Relaxed structures from a DFT study of a C dangling bond (backed by three Si) near the interface of SiO2 on the polar faces of 4H-SiC

They can include metastable forms and reference structures, such as a clean host or a free molecule. Learned potentials proposed many of the starting structures, and made any amorphous part.

A reaction's end (C91H9O63Si120, charge +1), relaxed in r2SCAN:
283
Lattice="11.0972 0 0 -0.4268 11.089 0 -0.8096 0.6209 25.9901" pbc="T T T"
H 3.377 3.935 0.105
C 4.043 4.798 0.343
C 3.16 7.662 0.62
C 7.967 1.035 0.726
C 4.942 1.613 0.655
C 0.971 5.299 0.715
C 6.149 6.843 0.67
C 8.27 9.024 0.691
C 10.846 0.103 0.759
C 1.881 2.361 0.779
C 10.018 3.047 0.78
C 7.029 3.869 0.752
C 9.178 6.059 0.798
C 0.177 8.285 0.795
C 5.312 9.804 0.773
C 2.315 10.561 0.755
Si 2.718 5.928 1.163
Si 5.753 5.108 1.269
Si 7.851 7.314 1.339
Si 4.876 8.078 1.324
Si 1.882 8.827 1.344
Si 7.038 10.316 1.271
Si 1.438 0.626 1.395
Si 6.614 2.162 1.356
Si 3.603 2.655 1.376
Si 0.599 3.582 1.39
Si 8.738 4.311 1.381
Si -0.236 6.582 1.43
Si 9.975 9.49 1.374
Si 4.034 10.998 1.371
Si 9.634 1.36 1.493
C 2.748 5.837 3.108
C 6.595 2.138 3.233
C 3.619 2.878 3.199
C 5.713 5.092 3.165
C 7.868 7.308 3.22
C 4.877 8.06 3.205
C 1.899 8.798 3.228
C 7.032 10.303 3.187
C 4.033 11.02 3.243
C 1.463 0.653 3.267
C 9.601 1.378 3.325
C 0.615 3.6 3.259
C 8.73 4.346 3.251
C -0.227 6.563 3.28
C 9.994 9.511 3.253
Si 2.324 4.128 3.828
Si 7.434 5.585 3.845
Si 4.445 6.333 3.818
Si 6.59 8.561 3.835
Si 6.173 0.414 3.868
Si 3.173 1.134 3.891
Si 0.204 1.885 3.928
Si 8.301 2.623 3.894
Si 5.325 3.374 3.855
Si 10.438 4.838 3.892
Si 1.488 7.066 3.852
Si 9.575 7.794 3.887
Si 3.603 9.287 3.87
Si 0.608 10.009 3.891
Si 8.723 10.741 3.901
C 5.312 3.372 5.742
C 2.341 4.118 5.729
C 7.435 5.586 5.734
C 4.451 6.332 5.718
C 1.49 7.064 5.742
C 6.587 8.556 5.731
C 6.167 0.408 5.754
C 3.18 1.159 5.771
C 0.198 1.888 5.795
C 8.295 2.622 5.768
C 10.438 4.84 5.765
C 9.58 7.797 5.766
C 3.604 9.292 5.758
C 0.616 10.018 5.777
C 8.721 10.746 5.777
Si 1.473 0.657 6.417
Si 9.575 1.386 6.394
Si 6.586 2.127 6.386
Si 3.61 2.885 6.394
Si 0.634 3.621 6.388
Si 8.723 4.353 6.376
Si 5.727 5.104 6.366
Si 2.76 5.837 6.386
Si -0.221 6.57 6.376
Si 7.86 7.318 6.366
Si 4.883 8.056 6.375
Si 1.904 8.788 6.397
Si 10.005 9.521 6.407
Si 7.014 10.268 6.402
Si 4.038 11.012 6.403
C 8.727 4.353 8.248
C 5.724 5.106 8.243
C -0.216 6.576 8.247
C 7.859 7.325 8.238
C 1.475 0.663 8.297
C 9.574 1.385 8.261
C 6.579 2.121 8.262
C 3.611 2.88 8.286
C 0.642 3.623 8.259
C 2.757 5.836 8.279
C 4.884 8.057 8.266
C 1.904 8.79 8.281
C 10.008 9.528 8.285
C 7.012 10.273 8.289
C 4.032 11.013 8.291
Si 6.99 3.853 8.846
Si 9.159 6.109 8.835
Si 7.871 0.911 8.926
Si 4.88 1.646 8.948
Si 1.906 2.396 8.933
Si 10.035 3.102 8.858
Si 4.031 4.604 8.925
Si 1.05 5.342 8.918
Si 6.162 6.825 8.898
Si 3.186 7.561 8.924
Si 0.195 8.295 8.911
Si 8.293 9.039 8.913
Si 5.307 9.777 8.931
Si 2.328 10.516 8.926
Si -0.668 11.26 8.919
C 10.047 3.091 10.716
C 6.981 3.845 10.694
C 9.159 6.116 10.682
C 7.875 0.918 10.832
C 1.905 2.405 10.834
C 4.035 4.605 10.827
C 1.048 5.339 10.824
C 6.163 6.826 10.792
C 3.19 7.564 10.826
C 0.191 8.291 10.798
C 8.293 9.04 10.805
C 5.307 9.779 10.832
C 2.324 10.52 10.81
C -0.671 11.27 10.807
C 4.878 1.646 10.872
Si 8.729 4.351 11.116
Si 1.469 0.671 11.422
Si 5.768 5.089 11.403
Si -0.261 6.557 11.411
Si 7.879 7.295 11.404
Si 1.894 8.795 11.432
Si 10.011 9.538 11.411
Si 9.584 1.422 11.465
Si 6.603 2.16 11.463
Si 3.599 2.897 11.508
Si 0.6 3.618 11.466
Si 2.762 5.841 11.463
Si 4.899 8.056 11.477
Si 7.018 10.275 11.454
Si 4.019 10.993 11.491
C 8.735 4.336 12.839
C 1.474 0.674 13.276
C 5.812 5.077 13.282
C -0.289 6.531 13.312
C 7.897 7.268 13.3
C 1.875 8.793 13.306
C 10.014 9.555 13.279
C 7.018 10.276 13.34
C 9.581 1.45 13.44
C 6.616 2.174 13.394
C 0.561 3.622 13.415
C 2.781 5.857 13.363
C 4.916 8.052 13.418
C 4.017 10.977 13.411
C 3.581 2.917 13.466
Si 7.633 5.435 13.816
Si 8.352 2.876 13.898
Si 10.193 4.79 13.866
Si 4.55 6.296 13.936
Si 1.418 7.069 13.909
Si 9.593 7.813 13.868
Si 0.615 10.042 13.902
Si 8.726 10.776 13.944
Si 6.166 0.425 13.977
Si 3.161 1.144 13.974
Si 0.223 1.871 14.005
Si 5.343 3.41 13.976
Si 2.246 4.192 14.041
Si 6.659 8.525 13.981
Si 3.553 9.213 14.048
C 8.716 4.404 15.164
H 1.26 7.141 15.356
O 9.533 7.95 15.499
O 0.67 10.213 15.548
O 6.056 0.431 15.593
O 2.957 1.029 15.605
O 5.5 3.622 15.608
O 4.782 6.162 15.566
O 6.984 8.568 15.614
O 8.731 10.525 15.577
O 0.427 1.66 15.666
O 1.996 4.481 15.653
O 3.325 8.943 15.667
Si 8.483 9.015 16.149
Si 1.531 0.548 16.235
H 8.698 4.445 16.25
Si 5.175 4.912 16.535
H 10.396 1.745 17.105
Si 2.388 5.134 17.089
O 2.433 6.75 17.106
Si 3.071 8.247 17.128
Si 6.218 0.752 17.154
O 7.443 1.791 17.32
O 3.866 4.572 17.423
O 4.882 1.464 17.75
O 6.267 5.282 17.662
O 8.75 8.976 17.717
O 4.529 8.186 17.812
O 1.222 11.51 17.836
O 6.072 10.413 17.883
O 10.009 1.533 17.966
O 2.077 9.105 18.079
O 1.459 4.554 18.281
Si 8.601 2.17 18.383
O 8.726 3.792 18.506
O 8.949 6.499 18.705
Si 5.572 9.073 18.653
Si 8.386 8.002 18.95
Si 1.474 10.332 18.948
Si 4.547 2.224 19.144
O 6.774 8.072 19.059
O 2.978 2.592 19.267
Si 5.877 5.05 19.259
O 5.465 3.5 19.429
Si 8.699 5.089 19.477
Si 1.859 3.693 19.604
H 4.837 5.956 19.735
O 0.059 10.035 19.662
O 8.15 1.494 19.788
O 4.86 9.563 20.009
O 7.228 5.232 20.138
O 0.519 2.993 20.19
O 2.503 10.671 20.179
O 4.961 1.177 20.299
O 9.041 8.604 20.289
O 9.801 4.881 20.639
Si 4.055 10.778 20.677
O 2.417 4.695 20.786
Si 10.078 9.719 20.819
Si 8.666 1.2 21.281
Si -0.513 3.619 21.284
O 9.238 11.011 21.316
O 1.032 6.752 21.703
O 9.531 2.498 21.75
Si 1.651 5.299 22.075
O -0.25 9.067 22.096
O 7.35 0.972 22.226
O 4.511 10.703 22.239
O 0.437 4.262 22.466
Si 0.186 7.666 22.736
Si 5.62 11.559 23.066
O 9.973 6.806 23.196
O 2.621 5.577 23.352
O 5.222 1.619 23.838
O 1.149 7.918 24.031
O 8.84 4.464 24.097
O 5.2 6.022 24.2
O 9.802 2.049 24.328
O 4.083 3.745 24.282
O 3.926 8.142 24.27
O 6.694 8.289 24.259
O 2.41 10.127 24.332
O 8.708 10.402 24.325
O 6.151 10.692 24.317
O 0.009 11.232 24.333
O 2.615 1.602 24.379
Si 3.768 5.284 24.431
Si 9.597 5.883 24.456
Si 4.066 2.227 24.747
Si 5.355 7.536 24.787
Si 2.437 8.568 24.754
Si 7.315 9.71 24.827
Si 1.506 11.32 24.898
Si 9.643 11.634 24.881
Si 8.812 3.126 25.039
O 7.463 2.136 25.321
O -0.085 5.661 25.278
O 8.552 6.765 25.343
H 6.263 4.466 25.648
H 1.033 2.964 25.672
H -0.651 8.861 25.689
H 4.466 10.446 25.671

A reaction's end (C91H9O63Si120, charge +1), relaxed in r2SCAN:
283
Lattice="11.0972 0 0 -0.4268 11.089 0 -0.8096 0.6209 25.9901" pbc="T T T"
H 1.714 5.744 0.363
C 4.099 4.622 0.519
C 0.726 5.229 0.543
C 4.929 1.625 0.641
C 3.188 7.64 0.641
C 10.845 0.111 0.749
C 7.946 1.023 0.741
C 1.896 2.376 0.738
C 6.149 6.863 0.69
C 8.269 9.024 0.692
C 2.313 10.545 0.744
C 9.987 3.031 0.766
C 7.036 3.865 0.77
C 9.115 6.058 0.792
C 0.178 8.285 0.78
C 5.304 9.823 0.773
Si 3.632 2.877 1.243
Si 5.791 5.121 1.305
Si 3.086 5.932 1.306
Si 4.911 8.111 1.341
Si 7.033 10.318 1.274
Si 1.456 0.65 1.368
Si 6.589 2.157 1.355
Si 0.585 3.526 1.361
Si 8.729 4.3 1.39
Si 10.792 6.598 1.386
Si 7.833 7.329 1.353
Si 1.883 8.819 1.352
Si 9.976 9.502 1.367
Si 4.026 11.037 1.358
Si 9.62 1.351 1.489
C 2.767 5.836 3.132
C 1.471 0.663 3.247
C 6.595 2.144 3.236
C 3.627 2.889 3.159
C 0.624 3.607 3.233
C 5.743 5.107 3.198
C -0.219 6.557 3.243
C 7.876 7.316 3.231
C 4.888 8.071 3.219
C 1.906 8.801 3.227
C 10.002 9.516 3.247
C 7.036 10.307 3.19
C 4.035 11.028 3.235
C 9.603 1.382 3.323
C 8.738 4.348 3.256
Si 2.345 4.1 3.821
Si 1.487 7.077 3.842
Si 6.602 8.573 3.849
Si 6.172 0.422 3.866
Si 3.187 1.167 3.86
Si 0.211 1.887 3.915
Si 8.301 2.624 3.894
Si 5.317 3.377 3.852
Si 10.447 4.836 3.881
Si 7.452 5.59 3.864
Si 4.489 6.346 3.854
Si 9.585 7.8 3.88
Si 3.609 9.305 3.871
Si 0.617 10.025 3.88
Si 8.729 10.746 3.9
C 5.317 3.376 5.745
C 2.347 4.12 5.723
C 7.449 5.59 5.747
C 4.461 6.339 5.736
C 1.495 7.065 5.731
C 6.596 8.561 5.74
C 6.173 0.411 5.754
C 3.188 1.167 5.757
C 0.206 1.894 5.786
C 8.301 2.626 5.769
C 10.449 4.844 5.757
C 9.592 7.8 5.76
C 3.611 9.298 5.759
C 0.625 10.025 5.769
C 8.729 10.749 5.776
Si 1.485 0.664 6.408
Si 9.584 1.39 6.392
Si 6.591 2.131 6.386
Si 3.618 2.886 6.392
Si 0.643 3.623 6.384
Si 8.734 4.354 6.378
Si 5.739 5.102 6.374
Si 2.764 5.838 6.386
Si -0.213 6.571 6.374
Si 7.872 7.322 6.371
Si 4.891 8.067 6.385
Si 1.91 8.793 6.392
Si 10.015 9.526 6.403
Si 7.021 10.274 6.405
Si 4.041 11.021 6.399
C 5.733 5.108 8.249
C -0.207 6.577 8.246
C 7.869 7.329 8.242
C 1.484 0.667 8.292
C 9.583 1.388 8.26
C 6.587 2.123 8.264
C 3.618 2.882 8.286
C 0.65 3.625 8.258
C 8.738 4.354 8.25
C 2.764 5.838 8.278
C 4.892 8.061 8.271
C 1.911 8.791 8.278
C 10.016 9.53 8.283
C 7.02 10.277 8.291
C 4.039 11.017 8.29
Si 7 3.854 8.849
Si 9.168 6.11 8.838
Si 7.88 0.915 8.927
Si 4.888 1.649 8.95
Si 1.914 2.397 8.933
Si 10.045 3.103 8.861
Si 4.038 4.605 8.927
Si 1.057 5.342 8.92
Si 6.171 6.828 8.901
Si 3.193 7.562 8.926
Si 0.203 8.297 8.91
Si 8.302 9.043 8.915
Si 5.314 9.782 8.934
Si 2.336 10.519 8.924
Si -0.659 11.262 8.917
C 10.057 3.092 10.719
C 6.991 3.845 10.697
C 9.168 6.116 10.684
C 7.884 0.919 10.834
C 1.913 2.406 10.837
C 4.043 4.606 10.831
C 1.057 5.339 10.827
C 6.172 6.827 10.794
C 3.198 7.564 10.829
C 0.199 8.292 10.798
C 8.301 9.042 10.806
C 5.315 9.781 10.834
C 2.331 10.52 10.809
C -0.663 11.271 10.806
C 4.885 1.647 10.875
Si 8.738 4.351 11.119
Si 1.477 0.671 11.424
Si 5.777 5.089 11.405
Si -0.252 6.558 11.413
Si 7.888 7.296 11.406
Si 1.901 8.796 11.434
Si 10.019 9.54 11.412
Si 9.593 1.423 11.468
Si 6.611 2.16 11.466
Si 3.606 2.898 11.514
Si 0.609 3.619 11.471
Si 2.769 5.84 11.47
Si 4.907 8.057 11.479
Si 7.026 10.276 11.457
Si 4.026 10.995 11.492
C 8.744 4.335 12.842
C 1.482 0.674 13.279
C 5.82 5.076 13.284
C -0.28 6.531 13.314
C 7.906 7.268 13.301
C 1.883 8.793 13.307
C 10.022 9.555 13.28
C 7.026 10.276 13.344
C 9.59 1.449 13.444
C 6.624 2.172 13.397
C 0.571 3.623 13.424
C 2.788 5.855 13.375
C 4.924 8.051 13.42
C 4.023 10.976 13.412
C 3.588 2.917 13.475
Si 7.641 5.434 13.818
Si 8.36 2.875 13.901
Si 10.2 4.79 13.871
Si 4.559 6.294 13.942
Si 1.426 7.069 13.915
Si 9.601 7.812 13.868
Si 0.623 10.042 13.904
Si 8.734 10.775 13.948
Si 6.172 0.423 13.981
Si 3.168 1.143 13.979
Si 0.231 1.87 14.01
Si 5.353 3.408 13.98
Si 6.668 8.524 13.984
Si 3.561 9.212 14.05
Si 2.252 4.191 14.062
C 8.724 4.404 15.167
H 1.265 7.143 15.362
O 9.544 7.947 15.499
O 6.049 0.428 15.596
O 2.964 1.023 15.611
O 5.517 3.618 15.611
O 4.797 6.158 15.571
O 6.995 8.564 15.617
O 0.677 10.209 15.551
O 8.74 10.521 15.581
O 0.435 1.657 15.671
O 2 4.474 15.68
O 3.334 8.937 15.667
Si 1.537 0.542 16.241
Si 8.494 9.01 16.153
H 8.703 4.445 16.253
Si 5.193 4.907 16.54
H 10.405 1.743 17.108
Si 2.407 5.126 17.118
O 2.451 6.742 17.112
Si 3.087 8.239 17.128
Si 6.221 0.742 17.158
O 7.446 1.784 17.314
O 3.888 4.559 17.43
O 6.284 5.277 17.668
O 8.767 8.962 17.721
O 4.886 1.446 17.771
O 4.549 8.174 17.804
O 1.225 11.501 17.844
O 6.088 10.402 17.878
O 10.014 1.518 17.965
O 2.096 9.099 18.08
Si 8.602 2.146 18.383
O 1.512 4.579 18.353
O 8.727 3.767 18.525
Si 5.59 9.061 18.648
O 8.963 6.476 18.701
Si 8.403 7.981 18.949
Si 1.486 10.32 18.952
O 6.792 8.062 19.06
Si 4.571 2.212 19.169
O 3.01 2.607 19.319
Si 5.894 5.035 19.264
O 5.51 3.477 19.43
Si 8.71 5.073 19.484
Si 1.891 3.702 19.675
H 4.839 5.925 19.741
O 0.08 10.006 19.679
O 8.148 1.44 19.772
O 4.869 9.549 19.998
O 7.24 5.234 20.147
O 0.539 2.985 20.212
O 2.515 10.666 20.178
O 4.982 1.16 20.32
O 9.066 8.567 20.292
O 9.808 4.862 20.648
Si 4.065 10.758 20.679
Si -1.003 9.685 20.831
O 2.417 4.66 20.913
Si 8.663 1.156 21.268
Si -0.52 3.587 21.291
O 9.247 10.976 21.316
O 9.516 2.464 21.724
O 1.004 6.69 21.805
O -0.245 9.032 22.119
O 7.352 0.921 22.213
Si 1.619 5.239 22.201
O 4.511 10.655 22.241
O 0.384 4.203 22.518
Si 0.123 7.623 22.785
Si 5.616 11.529 23.057
O 9.844 6.81 23.165
O 2.495 5.516 23.549
O 5.222 1.597 23.805
O 8.618 4.434 24.055
O 1.05 7.846 24.129
O 4.075 3.697 24.24
O 9.725 2.045 24.309
O 5.09 5.981 24.308
O 3.884 8.13 24.265
O 6.632 8.277 24.252
O 2.322 10.062 24.314
O 8.694 10.381 24.328
O 6.142 10.684 24.325
O -0.019 11.264 24.321
O 2.635 1.546 24.357
Si 9.371 5.857 24.369
Si 3.683 5.183 24.595
Si 4.075 2.192 24.741
Si 5.303 7.515 24.804
Si 2.393 8.518 24.756
Si 7.294 9.687 24.826
Si 1.482 11.3 24.887
Si 9.612 11.64 24.871
Si 8.728 3.111 25.026
O -0.357 5.482 25.195
O 7.402 2.117 25.334
O 8.427 6.766 25.328
H 1.01 3 25.632
H 6.251 4.48 25.666
H -0.648 8.888 25.675
H 4.465 10.444 25.67

A reaction's end (C91H9O63Si120, charge +1), relaxed in HSE06:
283
Lattice="11.0972 0 0 -0.4268 11.089 0 -0.8096 0.6209 25.9901" pbc="T T T"
H 1.685 5.82 0.37
C 4.095 4.62 0.528
C 0.738 5.242 0.564
C 4.933 1.624 0.658
C 6.143 6.864 0.708
C 3.184 7.637 0.656
C 8.265 9.029 0.709
C 10.847 0.115 0.773
C 7.952 1.031 0.755
C 1.898 2.376 0.759
C 9.993 3.037 0.791
C 7.036 3.866 0.788
C 9.113 6.061 0.797
C 0.176 8.286 0.802
C 5.307 9.825 0.788
C 2.314 10.547 0.765
Si 3.635 2.876 1.257
Si 5.788 5.121 1.318
Si 3.08 5.924 1.317
Si 7.035 10.326 1.292
Si 1.457 0.652 1.389
Si 6.591 2.158 1.375
Si 0.594 3.534 1.381
Si 8.729 4.304 1.407
Si 10.785 6.599 1.406
Si 7.831 7.331 1.364
Si 4.907 8.113 1.355
Si 1.882 8.82 1.369
Si 9.974 9.505 1.385
Si 4.028 11.038 1.374
Si 9.623 1.355 1.512
C 2.765 5.835 3.143
C 3.628 2.889 3.171
C 0.626 3.609 3.25
C 5.74 5.107 3.209
C 7.875 7.317 3.24
C 4.886 8.072 3.23
C 1.906 8.802 3.241
C 7.036 10.309 3.203
C 4.036 11.029 3.248
C 1.472 0.664 3.264
C 9.604 1.384 3.341
C 6.595 2.145 3.252
C 8.737 4.35 3.27
C -0.221 6.558 3.259
C 10.001 9.517 3.262
Si 2.347 4.1 3.833
Si 6.172 0.423 3.878
Si 3.188 1.168 3.871
Si 0.212 1.889 3.928
Si 8.3 2.625 3.905
Si 5.317 3.378 3.862
Si 10.446 4.836 3.893
Si 7.45 5.591 3.872
Si 4.487 6.347 3.862
Si 1.487 7.077 3.852
Si 9.583 7.801 3.891
Si 6.601 8.574 3.857
Si 3.609 9.306 3.882
Si 0.616 10.025 3.892
Si 8.728 10.747 3.912
C 2.348 4.12 5.731
C 4.46 6.339 5.741
C 1.496 7.065 5.738
C 6.595 8.561 5.745
C 6.173 0.411 5.761
C 3.188 1.167 5.764
C 0.206 1.894 5.795
C 8.3 2.626 5.777
C 5.317 3.376 5.751
C 10.449 4.844 5.765
C 7.448 5.591 5.753
C 9.591 7.8 5.767
C 3.611 9.298 5.766
C 0.625 10.025 5.777
C 8.728 10.749 5.785
Si 1.486 0.664 6.413
Si 9.583 1.39 6.395
Si 6.59 2.131 6.39
Si 3.618 2.886 6.398
Si 0.644 3.623 6.388
Si 8.734 4.355 6.382
Si 5.738 5.103 6.376
Si 2.764 5.838 6.39
Si -0.213 6.571 6.377
Si 7.871 7.323 6.373
Si 4.891 8.067 6.387
Si 1.91 8.793 6.396
Si 10.015 9.526 6.407
Si 7.02 10.274 6.41
Si 4.041 11.022 6.403
C 5.732 5.108 8.248
C -0.206 6.577 8.245
C 7.868 7.329 8.24
C 1.484 0.666 8.294
C 9.583 1.386 8.26
C 6.586 2.122 8.264
C 3.618 2.882 8.287
C 0.651 3.624 8.258
C 8.738 4.353 8.251
C 2.764 5.837 8.279
C 4.892 8.061 8.271
C 1.912 8.791 8.279
C 10.016 9.53 8.284
C 7.019 10.276 8.292
C 4.039 11.017 8.291
Si 6.998 3.853 8.843
Si 9.169 6.111 8.831
Si 7.88 0.914 8.925
Si 4.887 1.648 8.95
Si 1.915 2.397 8.932
Si 10.047 3.101 8.856
Si 4.039 4.604 8.925
Si 1.058 5.341 8.918
Si 6.171 6.828 8.898
Si 3.193 7.562 8.924
Si 0.203 8.296 8.908
Si 8.302 9.042 8.912
Si 5.314 9.781 8.932
Si 2.336 10.518 8.922
Si -0.659 11.262 8.915
C 10.059 3.088 10.711
C 6.989 3.843 10.688
C 9.169 6.116 10.673
C 7.884 0.919 10.828
C 1.913 2.405 10.831
C 4.043 4.604 10.825
C 1.058 5.337 10.82
C 6.171 6.826 10.787
C 3.198 7.562 10.823
C 0.199 8.29 10.791
C 8.3 9.041 10.8
C 5.314 9.78 10.829
C 2.332 10.519 10.805
C -0.663 11.269 10.8
C 4.885 1.646 10.871
Si 8.739 4.349 11.097
Si 1.477 0.67 11.413
Si 5.777 5.088 11.394
Si -0.252 6.556 11.402
Si 7.888 7.294 11.394
Si 1.902 8.794 11.424
Si 10.019 9.538 11.4
Si 7.025 10.276 11.447
Si 9.593 1.421 11.461
Si 6.611 2.16 11.458
Si 3.606 2.897 11.508
Si 0.609 3.616 11.464
Si 2.77 5.838 11.46
Si 4.907 8.056 11.471
Si 4.026 10.993 11.487
C 8.745 4.332 12.818
C 1.481 0.672 13.267
C 5.823 5.075 13.269
C -0.279 6.525 13.298
C 7.907 7.263 13.284
C 1.883 8.79 13.295
C 10.022 9.552 13.265
C 7.025 10.275 13.332
C 9.588 1.447 13.431
C 6.626 2.172 13.384
C 0.569 3.62 13.412
C 2.79 5.853 13.36
C 4.925 8.049 13.408
C 4.024 10.974 13.405
C 3.587 2.916 13.464
Si 10.199 4.786 13.848
Si 7.644 5.43 13.794
Si 9.602 7.808 13.848
Si 8.361 2.875 13.877
Si 4.561 6.292 13.925
Si 1.426 7.065 13.898
Si 0.623 10.04 13.887
Si 8.735 10.769 13.932
Si 6.173 0.424 13.971
Si 3.165 1.141 13.967
Si 0.23 1.867 13.997
Si 5.354 3.409 13.964
Si 2.251 4.191 14.047
Si 6.671 8.52 13.965
Si 3.561 9.208 14.039
C 8.725 4.4 15.134
H 1.266 7.135 15.345
O 9.547 7.937 15.476
O 0.675 10.207 15.529
O 6.059 0.44 15.585
O 2.954 1.021 15.595
O 5.518 3.624 15.592
O 4.8 6.155 15.551
O 7.001 8.555 15.593
O 8.743 10.506 15.561
O 0.431 1.649 15.655
O 1.995 4.479 15.662
O 3.332 8.932 15.654
Si 8.497 8.996 16.128
Si 1.531 0.535 16.222
H 8.709 4.44 16.218
Si 5.19 4.907 16.52
Si 6.218 0.746 17.149
H 10.401 1.76 17.092
Si 2.406 5.131 17.097
O 2.449 6.745 17.09
Si 3.08 8.24 17.115
O 7.45 1.772 17.322
O 3.884 4.563 17.405
O 6.273 5.272 17.655
O 8.762 8.94 17.695
O 4.888 1.459 17.756
O 4.534 8.187 17.805
O 1.219 11.483 17.824
O 6.067 10.404 17.867
O 10.019 1.543 17.951
O 2.079 9.088 18.065
O 1.517 4.592 18.338
Si 8.606 2.151 18.381
O 8.714 3.771 18.515
Si 5.582 9.067 18.644
O 8.954 6.473 18.71
Si 8.396 7.98 18.935
Si 1.482 10.311 18.939
O 6.787 8.071 19.047
Si 4.56 2.217 19.153
Si 5.879 5.036 19.249
O 3.001 2.613 19.3
O 5.49 3.483 19.424
Si 8.694 5.068 19.484
Si 1.891 3.715 19.66
H 4.828 5.932 19.722
O 0.085 10.005 19.683
O 8.172 1.449 19.775
O 4.878 9.555 20.001
O 7.221 5.231 20.135
O 0.538 3.004 20.194
O 2.52 10.655 20.156
O 4.966 1.163 20.3
O 9.062 8.575 20.269
O 9.782 4.842 20.653
Si 4.064 10.762 20.668
Si 10.094 9.677 20.825
O 2.421 4.666 20.898
Si 8.675 1.151 21.27
Si -0.517 3.583 21.285
O 9.244 10.962 21.316
O 9.545 2.443 21.733
O 1.014 6.685 21.815
O -0.255 9.009 22.11
O 7.355 0.927 22.207
Si 1.63 5.232 22.195
O 4.512 10.676 22.229
O 0.395 4.2 22.502
Si 0.131 7.615 22.792
Si 5.621 11.535 23.051
O 9.864 6.797 23.193
O 2.508 5.494 23.543
O 5.229 1.592 23.82
O 8.625 4.434 24.089
O 1.06 7.851 24.129
O 9.72 2.045 24.336
O 4.095 3.695 24.262
O 5.085 5.988 24.326
O 3.884 8.136 24.286
O 6.633 8.277 24.285
O 2.318 10.066 24.338
O 6.149 10.68 24.312
O -0.017 11.275 24.349
O 2.644 1.547 24.38
Si 9.384 5.853 24.398
O 8.697 10.384 24.361
Si 3.686 5.178 24.602
Si 4.085 2.19 24.756
Si 5.298 7.518 24.825
Si 2.394 8.522 24.771
Si 7.292 9.693 24.842
Si 1.484 11.306 24.91
Si 9.613 11.643 24.898
Si 8.732 3.111 25.056
O -0.351 5.478 25.232
O 7.408 2.121 25.371
O 8.443 6.765 25.353
H 1.012 2.996 25.654
H 6.25 4.48 25.684
H -0.651 8.891 25.697
H 4.472 10.448 25.685
